DFT results

a-In-Zn-O (cation ratio In:Zn = 2:1), In atom (bonded to 5 O; 3.66 Å from the defect) at two interstitial H from a split H2 (charge 0; as one H on metal and a hydroxyl; the metals nearest to either H are Zn at 1.6 Å, Zn at 1.7 Å, In at 2.6 Å, Zn at 2.6 Å and In at 2.6 Å) by r2SCAN (remark: not checked against measurements; a learned potential made the glass; with the core hole its sign may differ) → initial-state In 1s core-level shift (CLS) from the mean In binding energy in the defect-free film 0.32 eV, In 1s binding energy shift in the initial-state approximation, relative to the same atom without the defect 0.00 eV